{"formula": "clean Si(001)-(2×1) surface", "case": "reaction SiHCl3(g) → SiCl3* + H* (dissociative adsorption) at neighbouring atoms of two dimers in one row (bare Si and bare Si), surface cell area 2.36 nm²", "xc": "transition-state theory on rev-vdW-DF2//r2SCAN+rVV10", "remark": "r2SCAN+rVV10 missed its lab check on barriers; the path was followed in a higher electronic state", "log10 of the rate of crossing the barrier in s⁻¹ (from the gas at 1 Torr, per free site, 400 °C)": 2.3, "log10 of the rate of crossing the barrier in s⁻¹ (from the gas at 1 Torr, per free site, 600 °C)": 2.2, "log10 of the rate of crossing the barrier in s⁻¹ (from the gas at 1 Torr, per free site, 800 °C)": 2.1, "log10 of the rate of crossing the barrier in s⁻¹ (from the gas at 1 Torr, per free site, 1000 °C)": 2.1, "log10 of the rate constant of crossing the barrier in s⁻¹ (from the adsorbed state, 400 °C)": 10.8, "log10 of the rate constant of crossing the barrier in s⁻¹ (from the adsorbed state, 600 °C)": 11.2}